BaBiMn2P (space group I4mm)
functional: LDA
remark: not the ground state
net moment: 0.68 μB/atom

AlLi2MnO4 (space group Pmn21)
functional: HSE06
net moment: 0.50 μB/atom

AlFe4Hf (space group F-43m), tetrahedral magnetic structure
functional: LDA
net moment: 0.00 μB/atom

CuCoSe2 (space group P-4m2), on the lattice of MnCoSe2
functional: optB88-vdW
net moment: 0.57 μB/atom

MnCo7 (space group Fm-3m), -1% biaxial strain in the (110) plane
functional: PBEsol
remark: doubtful
net moment: 1.57 μB/atom

VTe2 (space group P-6m2)
functional: mBEEF
net moment: 0.33 μB/atom

HfMnCrO6 (space group P312)
functional: SCAN+rVV10
net moment: 0.56 μB/atom

FeInIr2 (space group Fm-3m)
functional: LDA
net moment: 1.06 μB/atom